Computed values

monoclinic ordered Si0.5Ge0.5 (Cm, no. 8), in the SiSn lattice by PBEsol => calculated energy band gap 0.00 eV; vs experiment: Si0.5Ge0.5 (alloy, amorphous): optical gap = 1.45 eV (film, hydrogenated a-Si,Ge:H, about 50 at.% Ge, glow discharge, Tauc plot)
NaSr2Fe2N3 (C2/c) by r2SCAN (remark: doubtful) => hole eff. mass (directional harmonic avg.) 1.220 m₀
monoclinic InGa6P4Sb3 (Cm, no. 8), in the InGa6As4Sb3 lattice by r2SCAN => mean nearest-neighbour distance 2.488 Å, average nearest-neighbor distance at the 4-coordinate P site 2.489 Å
hexagonal FeGa2Al6 (P-62m, no. 189), parallel spin alignment by LDA => net spin moment 0.03 Bohr magnetons per atom